In experiments on FeBiO3 (perovskite), the saturation moment per atom is 0.01 μB (in a saturating field, 5 K, weak ferromagnetism of canted antiferromagnet, epitaxial film, SQUID magnetometry). We ran r2SCAN0 on rhombohedral FeBiO$_3$ and found that its magnetization M is 0.00 μB per atom.
When Al$_2$YLaO$_6$ (Imm2, #44) (at 9 GPa) is calculated with LAK, the volume is 10.3 A^3/atom.
Measurements on unstrained Cu3SbS4 (famatinite, I-42m) find a band gap of 0.74 eV (298 K). We ran DFT-HSE06 on famatinite Cu$_3$SbS$_4$ (+1.6% uniaxial strain along [110]) (remark: doubtful) and found that its calculated lowest direct band-gap energy E$_{dir}$ is 0.424 eV.
When Zn$_4$PbSe$_5$ (I4/mmm, #139) is calculated with SCAN, the calculated band-gap energy is 0.00 eV.